Task: estimate the r²SCAN ΔSCF on r²SCAN+rVV10 geometries result for an O atom (bonded to 2 H, and to Hf of the surface; donating an H bond to O) of intact adsorbed H2O on hydroxylated monoclinic HfO2(-111), with 2.3 terminal OH and 2.3 bridging OH per nm² (coverage 0.76 per nm²) (remark: not checked against measurements).
Answer: O 1s XPS peak shift in binding energy, referenced to O with 2 bonded H neighbours in H2O vapour -1.45 eV, initial-state contribution to the O 1s core-level shift relative to O bonded to 2 H in gas-phase H2O 0.95 eV and O 1s final-state shift (screening part only) vs. O bonded to 2 H in H2O(g) -2.40 eV

Task: estimate the ωB97X-D3(BJ) result for gaseous W(SiH3)(OH)F4.
Answer: μ 3.04 D

Task: estimate the transition-state theory on r²SCAN+rVV10 result for the reaction C6H9* + H2O → hexyne + OH* at a full inhibitor layer of 3-hexyne (bound by hexyne → C6H9* + ½ H2; 3.3 per nm²) on clean Mo(110) (surface cell area 1.54 nm², p = 10 Pa) (remark: this method missed its lab check on layers' densities and losses; the loss may only thin the layer).
Answer: log10 of the site-normalized net reaction rate in s⁻¹ at 150 °C, with competing channels neglected -6.7, log10 of the site-normalized net reaction rate in s⁻¹ at 250 °C, with competing channels neglected -3.8, log10 of the site-normalized net reaction rate in s⁻¹ at 350 °C, with competing channels neglected -1.9 and log10 of the site-normalized net reaction rate in s⁻¹ at 450 °C, with competing channels neglected -0.6

Q: What does hybrid DFT (HSE06) give for Fe on the Ga site (Fe_Ga) in β-Ga2O3 (charge 0, spin 5/2, on the Ga site with 6 O at a mean 2.00 Å, about Cs symmetry, nucleus: O with 3 Ga at 1.86 to 2.07 Å and 1 Fe at 2.05 Å, 2.05 Å from the atom with the most spin)?
A: The smallest-magnitude principal value of the ¹⁷O hyperfine tensor is -6.95 MHz, the ¹⁷O principal hyperfine coupling constant (middle by magnitude) is -7.13 MHz, the largest-magnitude principal value of the ¹⁷O hyperfine tensor is -15.8 MHz and the core spin-polarisation contribution to A_iso(¹⁷O) is 2.28 MHz.